DFT results

1. Cr2Ba3O6 (R-3c, No. 167): r2SCAN+U shifted to the HSE06 gap no(589 nm) 2.07, index of refraction along c at a wavelength of 589 nm 2.18
2. PaHCl6 (P-1, No. 2): r2SCAN+rVV10 shifted to the HSE06 gap n(589 nm) at 27° from the a axis 1.78, refractive index at 26° from [001] at a wavelength of 589 nm 1.90, principal refractive index at 589 nm (51° from b) 1.99